Computed values

## 4H-SiC, migration of the Bi_Si–Va_Si pair, path: the lowest for long-range travel within one plane, charge +1
r²SCAN results
remark: a rival form or path lies close; the supercell may bias an open shell's anisotropy; not checked against measurements
ΔP_min, lowest principal value of the transition-state elastic dipole tensor less the orientational average of the ground-state one (P > 0 for expansion): 6.5 eV
ΔP_2 (ΔP_1 ≤ ΔP_2 ≤ ΔP_3), principal values of the saddle-point elastic dipole minus the orientation-averaged ground-state dipole, positive = expansive: 9.2 eV
ΔP_max, largest principal elastic dipole of the transition state after subtracting the orientation-averaged ground-state dipole (positive for dilatation of the crystal): 33.7 eV

## ferroelectric orthorhombic HfO2, B diffusing interstitially, path: the lowest for long-range travel along one line, charge +3
PBEsol results
remark: a rival form or path lies close; not checked against measurements
ΔP_min, lowest principal value of the transition-state elastic dipole tensor less the orientational average of the ground-state one (P > 0 for expansion): -8.4 eV
ΔP_2 (ΔP_1 ≤ ΔP_2 ≤ ΔP_3), principal values of the saddle-point elastic dipole minus the orientation-averaged ground-state dipole, positive = expansive: 1.1 eV
ΔP_max, largest principal elastic dipole of the transition state after subtracting the orientation-averaged ground-state dipole (positive for dilatation of the crystal): 5.3 eV